DFT results

At the ωB97X-D3(BJ) level, the activated complex of the bimolecular gas-phase abstraction in which NbBr5 and CH3 react to form NbBr4 and CH3Br (doublet pathway) shows a Nb-Br distance (breaking bond) of 2.45 angstrom, a Mayer bond order of the breaking Nb–Br bond of 1.12, a bond-forming C···Br distance of 2.70 angstrom and a Mayer bond index for the forming C-Br bond of 0.20.
According to DFT (PBEsol), the band of the Ge-Si stretch of Si bonded to three Cl and Ge (mixed with the skeletal bend at Si bonded to three Cl and Ge; symmetric Si-Cl stretch of Cl bonded to Si; one mode per cell) at the reacting site after the step SiCl2(g) + Cl* → SiCl3* (at a surface Ge atom next to Ge) on Cl/Si(001)-(2×1) (simulation cell of 2.4 nm²) (remark: not checked against measurements; the product may have lower forms; rough, from few k-points) has a sum of the two in-plane components of the infrared intensity per cell of 3.7 km/mol.
At the LAK on r2SCAN geometries level, an In atom (bonded to 6 O at 2.06 to 2.61 Å) in amorphous indium gallium zinc oxide with an atomic ratio of In:Ga:Zn = 1:2:1 (quenched structure 1, no defects) (remark: such values missed their lab check, which had only other elements; a learned potential made the glass) shows a QCC C_Q for In-115 of 227 MHz.
According to rev-vdW-DF2//r2SCAN+rVV10, the reaction MoCl5 → MoCl5* (between the inhibitors) at a full inhibitor layer of 1-hexyne (bound by BuCCH → C6H9* + ½ H2; 5.9 per nm²), less one molecule per cell, on bare Mo(110) (1.54 nm² cell) (remark: not checked against measurements) has a reaction energy from the separated reactants to the adsorbed products of -1.48 eV.
At the r2SCAN+rVV10 level, RuO4 adsorbed on bare C54-TiSi2(001) slab (supercell area of 1.57 nm²) (remark: not checked against measurements; includes a rearrangement of the surface; the adsorbed molecule has a nearly broken bond; the slab has a lower form) shows an energy of molecular adsorption, with negative values meaning bound of -7.48 eV.
At the hybrid DFT (HSE06) level, H interstitial near the Si4O5N2–Si(001) interface (Δz = 2.4 Å into Si from interface 1, 2 Si bonded in the +1 state, 1 Si in the -1 state) (remark: one site in one model; its depth differs with its charge; this method missed its lab check; includes rebonding) shows a ΔQ between the relaxed geometries of charge states +1 and -1 of 7.1 amu^½ Å.
At the a collision-limit estimate on CCSD(T)//PBE0-D3(BJ) level, the gas-phase reaction BF3(PMe3) → BF3 + PMe3 (remark: not checked against measurements) shows a maximum possible log10 k∞ at 200 °C, k∞ in s⁻¹ of 11.7 and a maximum possible log10 k∞ at 300 °C, k∞ in s⁻¹ of 12.8.
According to r2SCAN ΔSCF on HSE06 geometries, an O atom (bonded to 2 Si at 1.63 to 1.65 Å with an angle of 132°; 3.1 Å from the defect's centre; 1.4 Å into the amorphous SiO2 from the interface) at a Si dangling bond (backed by three Si, a centre of the Pb family) (charge 0; spin moment 1 μB; 0.9 Å into the Si from the interface) in a stack of SiO2 on Si(001) under 1.5% biaxial tension (remark: atoms' shifts narrowly missed their lab check; one small model of the interface; the mean of any spin-split line) has an O 1s chemical shift relative to the same atom in the absence of the defect of -0.03 eV.
At the DD-PBE0 on r2SCAN geometries level, Ge interstitial in a-SiO2 (most stable site in each amorphous cell, cell-averaged) (remark: not checked against measurements; a learned potential made the glass; charge or spin leaves the guest in some cells; this method may prefer other sites) shows an E(+2/+3) - E_VBM of 0.78 eV.
According to PBEsol ΔSCF on r2SCAN+rVV10 geometries, a surface O atom (bonded to 3 Ru, and to Hf of the adsorbate; 0.5 Å above the adsorbate-free surface's top heavy atom) beside the adsorbed product of the step HfCl4 → HfCl3* + Cl* on Ru(0001), with a quarter layer of O in hcp hollows (2×2) (coverage 0.99 per nm²) (remark: its lab check passed, but had no case like this; the product may have lower forms) has an O 1s binding energy (referenced to the Fermi level, calibrated to one measured line) of 530.44 eV.
According to r2SCAN-D4//ωB97X-D3(BJ), the gas-phase dissociation WF5(OtBu) → WF4(OtBu) + F (remark: not checked against measurements) has a 0 K bond dissociation energy of 5.45 eV.
According to rev-vdW-DF2, decomposition of adsorbed Co(C2H4)Cl to adsorbed CoCl and adsorbed C2H4 on Al/Co-terminated CoAl(110) (remark: this method missed its lab check) has an activation barrier relative to the adsorbed reactant of 0.48 eV.